First-principles data

DD-PBE0 on HSE06 geometries predicts that a vacancy–O defect pair (V_Ga–O_N) in wurtzite GaN (charge 0, spin 1, about Cs symmetry, nucleus: Ga with 4 N at 1.87 to 1.99 Å, 3.3 Å from the atom with the most spin, mean of 2 alike) (remark: the ground state is unsure) has a nuclear quadrupole coupling constant (NQCC) of gallium-69 of -23.6 MHz and a Voronoi atomic spin population ρ of -0.002 electrons.